Simulation summary

crystal & system & functional & remark & result \\
\hline
Si(111) with a single hydrogen atom chemisorbed on each first-layer silicon atom & etch step (*Si)3SiCl + H2O(g) → (*Si)2SiCl(OH) + *SiH (H2O breaking the Si-Si back bond), in-plane cell area of 1.15 nm² & transition-state theory on HSE06-D3(BJ)//r2SCAN+rVV10 with a CCSD(T) cluster correction & r2SCAN+rVV10 missed its lab check on barriers & log10 of the rate of crossing the barrier in s⁻¹ (from the gas at 1 Torr, per free site, 25 °C) -32.6; log10 of the rate of crossing the barrier in s⁻¹ (from the gas at 1 Torr, per free site, 250 °C) -17.6; log10 of the rate of crossing the barrier in s⁻¹ (from the gas at 1 Torr, per free site, 600 °C) -9.5; log10 of the rate constant of crossing the barrier in s⁻¹ (from the adsorbed state, 25 °C) -26.1 \\
hydroxylated (101) face of α-cristobalite (SiO$_{2}$) bearing 4.9 Q³ silanols per nm² & etch step (*O)2(*S)SiF + H2O(g) → (*O)2SiF(OH) + *SH (H2O breaking the Si-S back bond; S in place of one of the site's O neighbours), in-plane cell area of 1.63 nm² & transition-state theory on HSE06-D3(BJ)//r2SCAN+rVV10 with a ωB97M-V cluster correction & r2SCAN+rVV10 missed its lab check on barriers & log10 of the rate of crossing the barrier in s⁻¹ (from the gas at 1 Torr, per free site, 25 °C) -17.9; log10 of the rate of crossing the barrier in s⁻¹ (from the gas at 1 Torr, per free site, 250 °C) -9.4; log10 of the rate of crossing the barrier in s⁻¹ (from the gas at 1 Torr, per free site, 600 °C) -4.7; log10 of the rate constant of crossing the barrier in s⁻¹ (from the adsorbed state, 25 °C) -16.2; log10 of the rate constant of crossing the barrier in s⁻¹ (from the adsorbed state, 250 °C) -4.0; log10 of the rate constant of crossing the barrier in s⁻¹ (from the adsorbed state, 600 °C) 2.5 \\